DFT results

- Mg3ZnSeS2Te (No. 25): DFT-HSE06 volume 25.1 Å³/atom
- BaTaO3 (No. 221): DFT-PBEsol volume 13.5 Å³/atom
- SrAgZn2In (No. 44): MACE-MPA-0 (machine-learned potential) volume 23.5 Å³/atom
- Y6Sb5Se (No. 12): DFT-PBEsol volume 27.7 Å³/atom